Formula  Symmetry  Case  Theory  Result
CdHgSTe  R3m  +2.25% shear strain between [1-100] and [0001]  DFT-PBEsol  average nearest-neighbour interatomic distance 2.600 angstrom; minimum distance from Te to its nearest neighbors 2.763 angstrom; maximum first-shell bond length around tellurium 2.816 angstrom
Mn5FeSn2  Amm2  +2.4% biaxial strain in the (010) plane, other dimensions held  DFT-PBE  average nearest-neighbour interatomic distance 2.528 angstrom; minimum distance from Fe to its nearest neighbors 2.445 angstrom; maximum first-shell bond length around iron 3.094 angstrom
TiN  Fm-3m  on the lattice of HfN  DFT-PBE  average nearest-neighbour interatomic distance 2.267 angstrom; Ti-site bond length averaged over the 6 nearest neighbours 2.267 angstrom
tin diselenide (SnSe2)  -  two-dimensional (2D) nanosheet  DFT-PBEsol  average nearest-neighbour interatomic distance 2.710 angstrom; vertical height h between the lowest and highest atoms 3.178 angstrom; lattice parameter along the a axis 3.803 angstrom; Se-site bond length averaged over the 3 nearest neighbours 2.710 angstrom
NbW3  P4/mmm  +3% shear strain between [100] and [001]  DFT-PBEsol  average nearest-neighbour interatomic distance 2.712 angstrom; minimum distance from W to its nearest neighbors 2.712 angstrom; maximum first-shell bond length around tungsten 2.790 angstrom
sphalerite (zinc sulfide)  -  +2% biaxial strain in the (001) plane, other dimensions held  DFT (LDA)  average nearest-neighbour interatomic distance 2.328 angstrom; minimum distance from S to its nearest neighbors 2.328 angstrom; maximum first-shell bond length around sulfur 2.328 angstrom
Ba2HfMnO6  P4/mmm  on the lattice of Ba2TiMnO6  DFT-PBE  average nearest-neighbour interatomic distance 2.114 angstrom; Hf-site bond length averaged over the 6 nearest neighbours 2.034 angstrom
TaVN2  P-6  +3.6% shear strain between [1-100] and [11-20]  DFT-PBEsol  average nearest-neighbour interatomic distance 1.968 angstrom; minimum distance from V to its nearest neighbors 1.890 angstrom; maximum first-shell bond length around vanadium 2.099 angstrom
ScBiSb2Se2Te4  -  two-dimensional (2D) nanosheet, +3% uniaxial strain along a shortest lattice vector, other dimensions held  DFT-PBE  average nearest-neighbour interatomic distance 2.858 angstrom; vertical height h between the lowest and highest atoms 7.029 angstrom; minimum distance from Se to its nearest neighbors 2.702 angstrom; maximum first-shell bond length around selenium 3.378 angstrom
ZrSn2S6  -  two-dimensional (2D) nanosheet, on the lattice of TiSn2S6  DFT-PBE  average nearest-neighbour interatomic distance 2.560 angstrom; vertical height h between the lowest and highest atoms 3.040 angstrom; Zr-site bond length averaged over the 6 nearest neighbours 2.573 angstrom
molybdenum ditelluride (MoTe2)  -  two-dimensional (2D) nanosheet, +2% uniaxial strain in its plane, at right angles to a shortest lattice vector, other dimensions held  DFT-PBE  average nearest-neighbour interatomic distance 2.758 angstrom; vertical height h between the lowest and highest atoms 4.129 angstrom; minimum distance from Mo to its nearest neighbors 2.715 angstrom; maximum first-shell bond length around molybdenum 2.931 angstrom
Pt4Se7Te  Cm  -2.4% biaxial strain in the (001) plane, other dimensions held  r2SCAN+D3(BJ)  average nearest-neighbour interatomic distance 2.509 angstrom; minimum distance from Pt to its nearest neighbors 2.489 angstrom; maximum first-shell bond length around platinum 2.636 angstrom
hexagonal GST-147  -  +6.75% shear strain between [11-20] and [0001]  rev-vdW-DF2  average nearest-neighbour interatomic distance 2.995 angstrom; minimum distance from Sb to its nearest neighbors 2.992 angstrom; maximum first-shell bond length around antimony 3.202 angstrom
Fe2PtPd2Ni3  Pmm2  on the lattice of Fe2CoPd2Ni3  DFT-PBE  average nearest-neighbour interatomic distance 2.511 angstrom; Pt-site bond length averaged over the 12 nearest neighbours 2.656 angstrom
CaSn3O4  -  two-dimensional (2D) nanosheet, +3% biaxial strain in its plane  DFT-PBE  average nearest-neighbour interatomic distance 2.203 angstrom; vertical height h between the lowest and highest atoms 2.167 angstrom; minimum distance from O to its nearest neighbors 2.133 angstrom; maximum first-shell bond length around oxygen 2.377 angstrom
Zr3SSe2Te3  -  two-dimensional (2D) nanosheet  rev-vdW-DF2  average nearest-neighbour interatomic distance 2.734 angstrom; vertical height h between the lowest and highest atoms 16.30 angstrom; lattice parameter along the a axis 3.833 angstrom; Zr-site bond length averaged over the 6 nearest neighbours 2.781 angstrom
Cd3ZnF8  -  two-dimensional (2D) nanosheet  DFT (LDA)  average nearest-neighbour interatomic distance 2.117 angstrom; vertical height h between the lowest and highest atoms 2.136 angstrom; lattice parameter along the a axis 3.326 angstrom; b 11.58 angstrom; F-site bond length averaged over the 3 nearest neighbours 2.163 angstrom
In3AlO6  R3  +1.6% biaxial strain in the (0001) plane, other dimensions held  DFT-PBE  average nearest-neighbour interatomic distance 2.041 angstrom; minimum distance from O to its nearest neighbors 1.959 angstrom; maximum first-shell bond length around oxygen 2.340 angstrom
Pb3Si3N8  R3  on the lattice of Ge3Si3N8  DFT-PBEsol  average nearest-neighbour interatomic distance 1.827 angstrom; Pb-site bond length averaged over the 4 nearest neighbours 2.062 angstrom
Ni3Au2Cd3  Pmmm  +1.12% shear strain between [100] and [001]  DFT-PBE  average nearest-neighbour interatomic distance 2.741 angstrom; minimum distance from Ni to its nearest neighbors 2.708 angstrom; maximum first-shell bond length around nickel 2.944 angstrom
TiTaRuCo  P4mm  +3% biaxial strain in the (110) plane, other dimensions held  DFT-PBE  average nearest-neighbour interatomic distance 2.678 angstrom; minimum distance from Ta to its nearest neighbors 2.695 angstrom; maximum first-shell bond length around tantalum 3.252 angstrom
Nb3As  Pm-3n  +3.38% shear strain between [001] and [110]  DFT-PBEsol  average nearest-neighbour interatomic distance 2.610 angstrom; minimum distance from As to its nearest neighbors 2.816 angstrom; maximum first-shell bond length around arsenic 2.867 angstrom
Pt2Ni6GeSi7  Pm  -3% biaxial strain in the (001) plane, other dimensions held  DFT-PBE  average nearest-neighbour interatomic distance 2.291 angstrom; minimum distance from Ge to its nearest neighbors 2.349 angstrom; maximum first-shell bond length around germanium 2.743 angstrom
germanium diselenide (GeSe2)  -  two-dimensional (2D) nanosheet  DFT-PBEsol  average nearest-neighbour interatomic distance 2.554 angstrom; vertical height h between the lowest and highest atoms 3.027 angstrom; lattice parameter along the a axis 3.562 angstrom; Ge-site bond length averaged over the 6 nearest neighbours 2.554 angstrom
MnFeTe2  -  sheet, +2% uniaxial strain in its plane, at right angles to a shortest lattice vector  DFT-PBEsol  average nearest-neighbour interatomic distance 2.542 angstrom; vertical height h between the lowest and highest atoms 3.625 angstrom; minimum distance from Fe to its nearest neighbors 2.540 angstrom; maximum first-shell bond length around iron 2.560 angstrom; lateral strain ε_lat (in-plane) -2.101 %
MoSSe  -  sheet, +1.2% biaxial strain in its plane  DFT-PBEsol  average nearest-neighbour interatomic distance 2.438 angstrom; vertical height h between the lowest and highest atoms 3.402 angstrom; minimum distance from Mo to its nearest neighbors 2.394 angstrom; maximum first-shell bond length around molybdenum 2.527 angstrom
Ti2Sn3S5Se5  P3m1  +3% biaxial strain in the (0001) plane, other dimensions held  PBE+D3(BJ)  average nearest-neighbour interatomic distance 2.606 angstrom; minimum distance from S to its nearest neighbors 2.471 angstrom; maximum first-shell bond length around sulfur 2.615 angstrom
WMoMnB2  Cmmm  -2.25% biaxial strain in the (001) plane, other dimensions held  DFT-PBEsol  average nearest-neighbour interatomic distance 2.092 angstrom; minimum distance from Mo to its nearest neighbors 2.274 angstrom; maximum first-shell bond length around molybdenum 2.300 angstrom
lanthanum scandate (LaScO3)  P6_3/mmc  +3% uniaxial strain along [0001], other dimensions held  DFT-PBEsol  average nearest-neighbour interatomic distance 2.150 angstrom; minimum distance from Sc to its nearest neighbors 2.058 angstrom; maximum first-shell bond length around scandium 2.157 angstrom
germanium carbide (GeC)  Pnnm  on the lattice of SiC  DFT-PBEsol  average nearest-neighbour interatomic distance 1.715 angstrom; Ge-site bond length averaged over the 3 nearest neighbours 1.932 angstrom
vesignieite BaH2Cu3V2O10  C2/m  +2% biaxial strain in the (010) plane, other dimensions held  DFT-PBEsol  average nearest-neighbour interatomic distance 1.643 angstrom; minimum distance from Cu to its nearest neighbors 1.908 angstrom; maximum first-shell bond length around copper 1.990 angstrom
YNbPdZn  Pm  on the lattice of YNbNiZn  DFT-PBE  average nearest-neighbour interatomic distance 2.671 angstrom; Pd-site bond length averaged over the 5 nearest neighbours 2.675 angstrom